Simulation summary

[RPBE] Co2NiSi6 [Immm], slab: large: E_ads(H) from RPBE = -0.21 eV
[RPBE] (10-10) FeCo5Ge3 surface [P6_3/mcm]: E_ads(H) from RPBE = -0.43 eV, E_ads(S) from RPBE = -1.47 eV, DFT-RPBE ΔΔE_ads(H − S) = 1.05 eV
[RPBE] (110) B2 MnNi surface [Pm-3m], slab: large: E_ads(H) from RPBE = -0.44 eV, E_ads(N) from RPBE = -0.36 eV, DFT-RPBE ΔΔE_ads(H − N) = -0.08 eV
[RPBE] Mg5RhPd5Pb [Pmmm], (001) surface: E_ads(H) from RPBE = -0.28 eV
[RPBE] (112) TiCuAuIn surface [I-4m2]: E_ads(H) from RPBE = -0.25 eV
[RPBE] (010) Na2MgGeO4 surface [Pc]: E_ads(H) from RPBE = 0.76 eV
[RPBE] (010) ScNiB3 surface [Cmcm]: E_ads(H) from RPBE = -0.63 eV
[RPBE] (001) Ni3Rh2CdGa4Pb surface [P4/nmm], slab: large: E_ads(H) from RPBE = 0.63 eV